| Crystal | Symmetry | Theory | Remark | Result | experimental value |
|---|---|---|---|---|---|
| Ru3HfB | Pm-3m | rev-vdW-DF2 | - | average volume per atom 13.7 A^3/atom | - |
| Sn2Pb2ZnTe5 | Imm2 | LAK | - | calculated band gap Eg 0.00 eV | - |
| Ni2BaSi2N | I4/mmm | r2SCAN+rVV10 | - | average volume per atom 15.4 A^3/atom | - |
| wurtzite beryllia | P6_3mc | HSE06 hybrid DFT | - | calculated minimum direct band gap 9.533 eV | band gap = 10.6 eV |
| BiSbF6 | Amm2 | DFT (PBEsol) | doubtful | directionally averaged hole effective mass (harmonic mean) 2.343 m_0 | - |
| Ga2ZnSc3 | P4/mmm | r2SCAN+D3(BJ) | - | average volume per atom 18.2 A^3/atom | - |
| PbSrTl2Br6 | R3 | MS0 | doubtful: it includes the strain energy of another functional's geometry | formation energy -1.36 eV per atom | - |
| BiSnCaBa | Pmmm | rev-vdW-DF2 | - | average volume per atom 34.9 A^3/atom | - |
| PbLi2I4 | C2/m | r2SCAN meta-GGA | without LO-TO splitting | highest Γ-point phonon frequency 305 cm⁻¹ | - |
| ZnCdSnO3 | P-3m1 | r2SCAN meta-GGA | without LO-TO splitting | highest Γ-point phonon frequency 462 cm⁻¹ | - |
| AgCuSrBa | F-43m | DFT (PBEsol) | - | Debye temperature (elastic) 176.8 K | - |
| TiNi4Al5 | P4/mmm | HSE06 hybrid DFT | - | DOS near EF (about ±0.2 eV) 0.331 states/eV per atom | - |